Calculations on AsPI6 (space group R3) with GW (G0W0@PBE) yield a calculated band gap of 2.65 eV.